r²SCAN+rVV10 with HSE06 band edges run on tetragonal ZrO2 (100)/tetragonal GeO2 (100) finished: valence offset (film less substrate) = 2.58 eV, conduction offset (film less substrate) = 4.52 eV
r²SCAN+rVV10 with HSE06 band edges run on K2O (110)/Cu3NbSe4 (110) finished: valence offset (film less substrate) = 1.06 eV, conduction offset (film less substrate) = 2.12 eV
a dielectric-dependent hybrid with spin–orbit coupling run on β-Al0.75In0.25GaO3/β-AlGaO3 on β-Ga2O3(−201) finished: electron barrier from the first layer into the second = 0.289 eV, calculated first layer's gap = 5.53 eV, calculated second layer's gap = 6.05 eV
r²SCAN+rVV10 run on BaHI (001) with a NaCl (110) overlayer finished: work of separation = 0.184 J/m², shortest distance across = 3.08 Å, interface dipole = -0.736 eV
r²SCAN+rVV10 run on cubic ZnS (110) with an YbSi2 (10-11) overlayer (remark: this method failed a lab check: work of separation) finished: work of separation = 1.11 J/m²
r²SCAN+rVV10 with HSE06 band edges run on MgAl2O4 (100)/CaNb2O4 (100), fit 2 finished: valence offset (film less substrate) = -5.09 eV, conduction offset (film less substrate) = 0.0856 eV
HSE06 with spin–orbit coupling run on interface of ZnO with Zn0.625Mg0.375O grown on Al0.5Ga0.5N(0001) finished: electron barrier from the first layer into the second = 0.511 eV, calculated first layer's gap = 2.44 eV, calculated second layer's gap = 3.31 eV
r²SCAN+rVV10 run on Fm-3m RbF(100) on P21/m Bi2In4S9(101), fit 2 finished: work of separation = 0.317 J/m², shortest distance across = 2.47 Å, interface dipole = -0.840 eV
r²SCAN+rVV10 run on MgBr2 (0001) with a Cu (111) overlayer (remark: this method failed a lab check: work of separation) finished: work of separation = 0.308 J/m²
r²SCAN+rVV10 with HSE06 band edges run on film of Mn5Ge3 (0001) on InSe (0001) (P63/mmc) (remark: this method failed a lab check: a barrier's change between two metals on one substrate) finished: electron barrier = 0.656 eV, hole barrier = 0.466 eV
r²SCAN+rVV10 run on P-6m2 WC(10-10) on F-43m InAs(110) finished: shortest distance across = 1.98 Å, interface dipole = 1.03 eV
r²SCAN with HSE06 band edges run on InAlP2 (110) contacted by Au (remark: this method failed a lab check: a barrier's change between two contacts on one III–V crystal; this method failed a lab check: a barrier's change between two nitrides or other such compounds on Si or Ge) finished: electron barrier = 1.21 eV, hole barrier = 1.02 eV
DFT-r2SCAN run on HfNiAl (P-62m) finished: net moment = 0.00 μB/atom
DFT-r2SCAN run on film of IrSn on a-ZrO2 (remark: a learned potential made the glass; this method failed a lab check: effective work function on HfO₂) finished: effective work function = 4.33 eV
r²SCAN+rVV10 run on Im-3m Cs(110) on Pm-3m Sr3SnO(100), fit 3 finished: work of separation = 0.564 J/m², shortest distance across = 3.72 Å, contact potential = -1.17 eV
r²SCAN+rVV10 with HSE06 band edges run on SrTe (100)/TiO2 (100) (P42/mnm) finished: valence offset (film less substrate) = 2.75 eV, conduction offset (film less substrate) = 1.57 eV
HSE06 with spin–orbit coupling run on interface of Ge0.8125Si0.1875 with Ge0.25Si0.75 grown on Si0.5Ge0.5(001) finished: electron barrier from the first layer into the second = -0.412 eV, hole barrier from the first layer into the second = 0.469 eV, calculated first layer's gap = 0.812 eV, calculated second layer's gap = 0.869 eV
HSE06 with r²SCAN's spin-orbit shift run on bilayer with ZrS2 on top of PtTeSe finished: calculated lower sheet's gap = 1.13 eV, calculated upper sheet's gap = 1.98 eV
r²SCAN with HSE06 band edges run on CdS (0001) contacted by Sb (remark: this method failed a lab check: a barrier's change between two contacts on one III–V crystal; this method failed a lab check: a barrier's change between two nitrides or other such compounds on Si or Ge) finished: electron barrier = -0.521 eV, hole barrier = 2.68 eV
r²SCAN+rVV10 run on LaSF (001) with a HfSiS (001) overlayer (remark: this method failed a lab check: work of separation) finished: work of separation = 0.298 J/m²
r²SCAN+rVV10 run on MgSe2 (100) with a SrTiO3 (100) overlayer finished: work of separation = 0.688 J/m², shortest distance across = 1.92 Å, interface dipole = -0.561 eV
r²SCAN+rVV10 run on VH2 (110) with a RhTe (10-10) overlayer finished: work of separation = 1.64 J/m², shortest distance across = 2.57 Å, contact potential = 0.856 eV
HSE06 with spin–orbit coupling run on interface of Ga0.6875In0.3125N with In0.375Al0.1875Ga0.4375N grown on In0.0625Ga0.9375N(10−10) (remark: this method failed a lab check: barrier for holes) finished: hole barrier from the first layer into the second = 0.201 eV
r²SCAN+rVV10 run on InAs (110) with a CsF (110) overlayer, fit 3 finished: work of separation = 0.699 J/m², shortest distance across = 2.21 Å, interface dipole = -3.12 eV
r²SCAN+rVV10 run on Ca3PN (100) with an InI (010) overlayer finished: work of separation = 0.958 J/m², shortest distance across = 2.15 Å, interface dipole = 1.29 eV
r²SCAN+rVV10 with HSE06 band edges run on InGaN2 (100) [wurtzite (11-20)]/tetragonal HfO2 (001) finished: valence offset (film less substrate) = 2.12 eV, conduction offset (film less substrate) = -2.59 eV
r²SCAN+rVV10 run on OsP2 (101) with a cubic CdS (100) overlayer finished: work of separation = 1.67 J/m², shortest distance across = 2.12 Å, interface dipole = 1.22 eV
DFT-r2SCAN run on Si (100) contacted by HfGe2 finished: interface energy = 0.675 J/m²
r²SCAN+rVV10 with HSE06 band edges run on K2O (111)/BaCu2O2 (100) finished: valence offset (film less substrate) = 0.0740 eV, conduction offset (film less substrate) = 0.705 eV
r²SCAN+rVV10 run on AlSb (110) with an Al (111) overlayer (remark: this method failed a lab check: work of separation) finished: work of separation = 0.894 J/m²
DFT-r2SCAN run on LiHf3Re2 (P-3m1) finished: bulk modulus = 163 GPa
r²SCAN+rVV10 run on BeTe (110) with an orthorhombic SrZrO3 (001) overlayer finished: work of separation = 1.62 J/m², shortest distance across = 1.53 Å, interface dipole = -1.53 eV